Calculated properties

2,2,6,6-tetramethyl-3,5-heptanedione (enol) adsorbed on amorphous SiO2 with 2.1 OSiMe3 and 2.1 OH per nm², coverage 0.69 per nm², reacted: C12H23O2 (with CH3 from the surface, on Si) by r²SCAN+rVV10 (remark: not checked against measurements; one small patch, and a learned potential made the glass; the surface is metastable, as it has a lower form; other products may be lower) => reactive chemisorption energy, gas-phase reference (negative = exothermic) -1.12 eV
HCl adsorbed on β-Si3N4(0001) with 6.0 NH2 and 6.0 NH per nm², coverage 0.67 per nm², reacted: split into Cl (unbound) and H (on N), 1 Cl-H bond opened by ωB97M-V//r²SCAN+rVV10 (remark: not checked against measurements; other products may be lower) => reactive chemisorption energy, gas-phase reference (negative = exothermic) -0.97 eV
BiCl3 on the bare copper (111) surface, coverage 1.14 per nm², reacted: split into Bi (on Cu) and 3 × Cl (on Cu), 3 Bi-Cl bonds opened by r²SCAN+rVV10 (remark: this method missed its lab check; other products may be lower) => reactive chemisorption energy, gas-phase reference (negative = exothermic) -3.99 eV
AlEt3 adsorbed on bare Si(100), with buckled dimers (p(2×2)), coverage 0.85 per nm², reacted: split into AlC4H10 (on Si) and C2H5 (on Si), 1 Al-C bond opened by r²SCAN+rVV10 (remark: this method missed its lab check; counts from the monomer, though the vapour can be largely dimers; other products may be lower) => reactive chemisorption energy, gas-phase reference (negative = exothermic) -3.27 eV
H2O2 on defective single-layer MoS2 (unsupported), with 1 in 16 S sites of the top S layer vacant, coverage 0.72 per nm², reacted: split into O (on Mo) and OH2 (unbound), 1 O-O and 1 O-H bonds opened and 1 O-H bond formed by HSE06-D3//r²SCAN+rVV10 (remark: not checked against measurements; other products may be lower) => reactive chemisorption energy, gas-phase reference (negative = exothermic) -5.55 eV
Hf(NMe2)4 adsorbed on GaN(0001), with OH on three in four of the top Ga atoms and H2O on the rest, coverage 0.95 per nm², reacted: split into HfC6H19N3 (with H from the surface, on O) and C2H7N (with H from the surface, unbound), 1 Hf-N bond opened by ωB97M-V//r²SCAN+rVV10 (remark: not checked against measurements; the slab has an unscreened polarization field; the surface is metastable, as it has a lower form; other products may be lower) => reactive chemisorption energy, gas-phase reference (negative = exothermic) -3.84 eV
H2O on clean amorphous HfO2, coverage 0.84 per nm², reacted: split into OH (on Hf) and H (on O), 1 O-H bond opened by HSE06-D3//r²SCAN+rVV10 (remark: not checked against measurements; one small patch, and a learned potential made the glass; other products may be lower) => reactive chemisorption energy, gas-phase reference (negative = exothermic) -1.82 eV
SiH2I2 on clean InP(110), coverage 0.68 per nm², reacted: split into SiH2I (on In and P) and I (on In), 1 I-Si bond opened by HSE06-D3//r²SCAN+rVV10 (remark: the same calculation in r2SCAN+rVV10 missed its lab check; other products may be lower) => reactive chemisorption energy, gas-phase reference (negative = exothermic) -2.44 eV
WCl5 on the bare ruthenium (0001) surface, coverage 0.99 per nm², reacted: split into WCl3 (on Ru) and 2 × Cl (on Ru), 2 W-Cl bonds opened by vdW-DF2 (remark: the same calculation in r2SCAN+rVV10 missed its lab check; other products may be lower) => reactive chemisorption energy, gas-phase reference (negative = exothermic) -3.91 eV
HBr on clean AlN(10-10), coverage 1.08 per nm², reacted: split into Br (on Al) and H (on N), 1 Br-H bond opened by RPBE-D3//r²SCAN+rVV10 (remark: not checked against measurements; other products may be lower) => reactive chemisorption energy, gas-phase reference (negative = exothermic) -3.31 eV
GaEt3 adsorbed on Ir(111), with a quarter layer of O in fcc hollows (2×2), coverage 0.98 per nm², reacted: split into GaC2H5 (on Ir and O), C2H5 (on O) and C2H5 (on Ir), 2 Ga-C bonds opened by rev-vdW-DF2 (remark: not checked against measurements; other products may be lower) => reactive chemisorption energy, gas-phase reference (negative = exothermic) -3.53 eV
SiMeCl3 adsorbed on bare W(110), coverage 0.88 per nm², reacted: split into SiCH3 (on W) and 3 × Cl (on W), 3 Si-Cl bonds opened by vdW-DF2 (remark: the same calculation in r2SCAN+rVV10 missed its lab check; other products may be lower) => reactive chemisorption energy, gas-phase reference (negative = exothermic) -3.60 eV